First-principles data

NaLuO$_2$ in R-3m, rhombohedral, temperature: 300; DFT-HSE06; κ$_L$ along c at 300 K (HSE06, phonon BTE) 4.34 W m⁻¹ K⁻¹
ordered RhIn$_{0.2}$Al$_{0.8}$ (001) surface in P4/mmm, tetragonal; DFT-r2SCAN; surface energy γ 1.46 J/m^2